HSE06+D3(BJ) run on SnV2S5Te (P3m1) finished: electronic density of states near the Fermi level (within about 0.2 eV) = 0.052 states/eV per atom, spin polarisation of the electronic states near the Fermi level = 72.76 %, largest single-site spin moment (m_max) = 1.366 μ_B
SOGGA run on monoclinic PtPd2NiGe4 (Pm), +4.5% [001] uniaxial strain finished: electronic density of states near the Fermi level (within about 0.2 eV) = 0.322 states/eV per atom, E_strain = 11.20 meV atom⁻¹, uniaxial stress (tension positive) = 5.225 GPa
vdW-DF2 run on orthorhombic NiPdSe2 (Pnnm) finished: electronic density of states near the Fermi level (within about 0.2 eV) = 0.557 states/eV per atom
HSE06 run on monoclinic Ba2C2Cl (C2/c) finished: electronic density of states near the Fermi level (within about 0.2 eV) = 0.343 states/eV per atom